First-principles data

- cubic Mg2OsH6 (No. 225): DFT-PBE (remark: doubtful: it includes the strain energy of another functional's geometry) ΔH_f -0.30 eV per atom
- hexagonal TaInSe2 (No. 187), (11-20) surface, film 8.5 angstroms in thickness: PET-OMAD-S (machine-learned potential) surface energy σ 0.92 J/m^2
- monoclinic Mg2ZnO3 (No. 12), (100) surface, film 19.2 angstroms in thickness: DFT-PBE conduction band minimum below the vacuum level 2.69 eV
- hexagonal Mg2Sc (No. 194), (10-10) surface, film 5.5 angstroms in thickness: DFT-PBEsol electronic DOS in a window of about ±0.2 eV centered on the Fermi energy 1.395 states/eV per atom
- Al4PAs2Sb (Cm), (010) surface, 8.1 Å film: optB88-vdW E_vac − E_VBM 5.34 eV
- rhombohedral BiSbTe2Se (No. 160): r2SCAN+rVV10 harmonic average of the effective mass of holes over crystal directions 0.069 m₀
- orthorhombic ScZr3Si4 (No. 44), (100) surface, film 3.8 angstroms in thickness: DFT-PBE WF 3.83 eV
- tetragonal CuAgI2 (No. 115): WC (remark: doubtful: the cell and its end members may not have kept one structure) formation energy referenced to the F-43m phases of CuI and AgI 5.617 meV per atom
- Hf2Te3S3 (Pm), sheet, 3 layers: PBE+D3(BJ) (remark: doubtful) cleaving energy 0.46 J/m^2
- Hf2ZrSn3N8 (C2/m): DFT-PBE formation energy referenced to the R-3m phases of Hf3Sn3N8 and Zr3Sn3N8 1.340 meV per atom
- monoclinic Ga2Al2GeO8 (No. 12), (001) surface, film 15.2 angstroms in thickness: DFT-PBEsol conduction band minimum below the vacuum level 5.30 eV
- Bi2O2Te (I4/mmm), (101) surface, 3.8 Å film: DFT-PBEsol E_vac − E_VBM 4.64 eV